formula & system & functional & remark & result \\
\hline
transition structure for formation of SiH3Cl and SiH3CH3 via gas-phase ligand exchange of SiH2ClCH3 with SiH4 & reaction path with 2S+1 = 1 & ωB97X-D3(BJ) & - & r_Si–C (breaking bond) 2.09 Å; Mayer bond order (MBO) of the Si–C bond being broken 0.60; r_Si–H (breaking bond) 1.78 Å; Mayer bond order (MBO) of the Si–H bond being broken 0.35; incipient Si–H bond distance 1.62 Å; BO_Mayer(Si–H) of the forming bond 0.54 \\
transition structure for formation of Al(CH3)ClF and SiF3CH3 via gas-phase ligand exchange of Al(CH3)2Cl with SiF4 & reaction path with 2S+1 = 1 & ωB97X-D3(BJ) & - & incipient Si–C bond distance 2.29 Å; BO_Mayer(Si–C) of the forming bond 0.52 \\
transition structure for formation of SiHCl(CH3)2 and Si(CH3)4 via gas-phase ligand exchange of SiH(CH3)3 with SiCl(CH3)3 & elementary reaction 1 of 2 in the spin-singlet route & ωB97X-D3(BJ) & - & scissile Si–C bond distance 1.91 Å; silicon-carbon bond order from Mayer analysis for the bond that the reaction breaks 0.94; scissile Si–Cl bond distance 2.70 Å; silicon-chlorine bond order from Mayer analysis for the bond that the reaction breaks 0.41; silicon–chlorine distance for the bond that the reaction forms 3.68 Å; bond order (Mayer) of the Si–Cl bond formed on going from reactants to products 0.04 \\
transition state of the gas-phase reaction HfCpCl3 + Si(OH)(OSiH3)3 → Hf(OH)Cl3 + Si(OSiH3)3(cyclo[CHCHCHCHCH]) & singlet path; second reactant: a molecular model of a lone silanol; surface modeled: silica & ωB97X-D3(BJ) & another of the model's groups binds in the highest saddle, which may lie too low & incipient Si–C bond distance 2.63 Å; BO_Mayer(Si–C) of the forming bond 0.27 \\
the transition state of the gas-phase reaction Hf(CH3)2Cp2 + SiCl(OSiH3)3 → Hf(CH3)2CpCl + Si(OSiH3)3(cyclo[CHCHCHCHCH]) & singlet path, step 1 of 2; second reactant: a molecular model of a chloride; surface modeled: silica & ωB97X-D3(BJ) & - & silicon–carbon distance for the bond that the reaction forms 2.03 Å; bond order (Mayer) of the Si–C bond formed on going from reactants to products 0.64 \\
activated complex of the gas-phase ligand exchange Nb(CH3)3Cl2 + SiH3N(CH3)2 → Nb(N(CH3)2)(CH3)2Cl2 + SiH3CH3 & reaction path with 2S+1 = 1 & ωB97X-D3(BJ) & - & incipient Si–C bond distance 2.13 Å; BO_Mayer(Si–C) of the forming bond 0.61 \\
reactant complex of the gas-phase reaction Al(CH3CH(CH3)O)(CH3)2 + Si(OH)3(Si(OH)3) → Al(CH3CH(CH3)O)(Si(OH)3)(CH3) + Si(OH)3(CH3) & singlet; second reactant: a molecular model of an oxygen vacancy, which is an Si-Si bond; surface modeled: silica & ωB97X-D3(BJ) & - & silicon–carbon distance for the bond that the reaction forms 4.53 Å; bond order (Mayer) of the Si–C bond formed on going from reactants to products 0.00 \\
TS of the protolysis SiH(CH3)3(g) + HBr(g) → SiHBr(CH3)2(g) + CH4(g) & reaction path with 2S+1 = 1 & ωB97X-D3(BJ) & - & r_Si–C (breaking bond) 2.15 Å; Mayer bond order (MBO) of the Si–C bond being broken 0.58; r_H–Br (breaking bond) 1.96 Å; Mayer bond order (MBO) of the H–Br bond being broken 0.36; incipient Si–Br bond distance 2.99 Å; BO_Mayer(Si–Br) of the forming bond 0.24 \\